Calculated properties

[optB88-vdW//rev-vdW-DF2] Ru(CO)5 on Ru(0001) with 10.1 preadsorbed H atoms per nm², slab area 1.59 × 10⁻¹⁴ cm² per cell (remark: the same calculation in rev-vdW-DF2 missed its lab check on clean surfaces; a ligand is bound by another atom than usual; an adsorbed state may be short-lived; it may split as it lands; the search may have missed a lower arrangement of the layer): change in adsorption energy from the clean surface (positive if weaker) = 0.58 eV
[PBEsol on r2SCAN geometries] TiAl3 [I4/mmm, No. 139], vacancy-mediated Mo diffusion, starting from an Mo_Al–V_Al pair, whose minimum-energy arrangement puts Mo on the Ti sublattice (remark: the same calculation in r2SCAN missed its lab check; a lower, disordered structure isn't counted; an upper bound): activation energy of diffusion at a fixed vacancy concentration = 0.84 eV
[BEEF-vdW on rev-vdW-DF2 geometries] bare WC(0001), ending in W, ordered monolayer of the phosphonic acid C6H7O3P (R-PO(OH)2 → RPO3H* + ½ H2, R = phenyl), molecules packed at 4.55 per nm², 2 to a cell (remark: this kind of calculation missed its lab check; such changes were mostly too negative): change in work function on coating = -2.83 eV
[binary-encounter-Bethe (BEB) theory on G0W0 levels//ωB97X-D3(BJ)] gaseous Hf(NMe2)3(OiPr), name: tris(dimethylamido)(isopropoxo)hafnium (remark: not checked against measurements): total electron-impact ionization cross section at 50 eV = 40.1 Å², total electron-impact ionization cross section at 70 eV = 42.3 Å², total electron-impact ionization cross section at 100 eV = 41.1 Å², total electron-impact ionization cross section at 200 eV = 32.6 Å², total electron-impact ionization cross section at 500 eV = 19.1 Å², total electron-impact ionization cross section at 1000 eV = 11.6 Å²
[DD-PBE0] (011) twin-boundary diffusion of the O vacancy in monoclinic HfO2, in the +2 charge state (remark: the same calculation in r2SCAN missed its lab check; no finite-size charge correction; the two grains differ in potential): migration barrier (along [100]) = 1.84 eV, migration barrier (in the plane, perpendicular to [100]) = 1.89 eV, migration barrier in the easiest direction minus the bulk's = 1.01 eV
[ωB97M-V//ωB97X-D3(BJ)] gas-phase metathesis reaction Ta(N(CH3)2)5 + Al(CH3)3 ⟶ Ta(N(CH3)2)4(CH3) + Al(N(CH3)2)(CH3)2 (remark: not checked against measurements): reaction enthalpy at 298 K = -5.3 kJ/mol, Gibbs energy of reaction at 100 °C and 1 bar = -10.9 kJ/mol, Gibbs energy of reaction at 200 °C and 1 bar = -12.4 kJ/mol, Gibbs energy of reaction at 300 °C and 1 bar = -14.0 kJ/mol, Gibbs energy of reaction at 400 °C and 1 bar = -15.5 kJ/mol
[RPBE//rev-vdW-DF2] RhCl3 adsorbed on Si-terminated RhSi(011) (MnP type, axes b < a < c) carrying 15.2 preadsorbed H per nm², slab area 1.58 × 10⁻¹⁴ cm² per cell (remark: the same calculation in rev-vdW-DF2 missed its lab check on clean surfaces; an adsorbed state may be short-lived; it may split as it lands): change in adsorption energy from the clean surface (positive if weaker) = 1.01 eV
[r2SCAN] amorphous mixed oxide of indium, gallium and zinc in the atomic proportions 1:3:6, Zn atom (bonded to 4 O; to 5 O without the defect; 3.91 Å from the defect) at two interstitial H from a split H2 (charge 0; as one H on metal and a hydroxyl; the metals nearest to either H are Zn at 1.7 Å, Zn at 1.8 Å, Ga at 2.3 Å, Zn at 2.5 Å and In at 2.7 Å) (remark: not checked against measurements; a learned potential made the glass; with the core hole its sign may differ): initial-state Zn 1s binding-energy shift (relative to its element's mean in the defect-free film) = 0.07 eV, initial-state Zn 1s binding-energy shift (relative to the same atom without the defect) = 0.17 eV
[PBEsol ΔSCF on r2SCAN+rVV10 geometries] clean (10-10) surface of wurtzite ZnO, Cl atom (bonded to Mo, and to Zn of the surface) of intact adsorbed MoO2Cl2, surface concentration Γ = 0.75 nm⁻² (remark: its lab check passed, but had no case like this; partly dissociated, with a bond stretched by over 18%; at best metastable, as a reacted form is lower): core-level Cl 2p3/2 binding energy (from the vacuum level of the adsorbate-free surface, calibrated to one measured line) = 204.01 eV
[HSE06//r2SCAN+rVV10] (0001) face of hexagonal La2O3, initially bare, after each of 5.8 O per nm² is replaced by 2 Br, reaction O(surface) + Br2(g) → 2 Br(surface) + 1/2 O2(g), periodic surface cell, 1.20 nm² in area (remark: not checked against measurements; a rebuilt layer, which a real surface needn't reach): mean reaction energy (from zero up to this coverage) = -1.44 eV
[r2SCAN on r2SCAN+rVV10 geometries] GaN(10-10) (clean surface), C atom (bonded to 3 H and In; C-In 2.17 Å) of intact adsorbed InMe3, surface concentration Γ = 1.01 nm⁻² (remark: at best metastable, as a reacted form is lower): Bader charge of C (ground state) = -0.41 e, Bader charge of C (with the core hole, counting its charge) = -1.21 e, adsorbate's gain of Bader electrons with the core hole (which overstates the charge transfer) = 0.17
[HSE06 ΔSCF on r2SCAN+rVV10 geometries] Si(100)-(2×1), with one OH and one H on each dimer, and every OH on the same side of the row, F atom (bonded to Si of the surface) of reacted hexafluorobutadiene (split into C4F5 (on Si) and F (on Si)), coverage 0.85 per nm² (remark: not checked against measurements; the surface is metastable, as it has a lower form; other products may be lower): core-level F 1s binding-energy shift (relative to F bonded to C in gaseous C4F6, F-C 1.35 Å) = -3.66 eV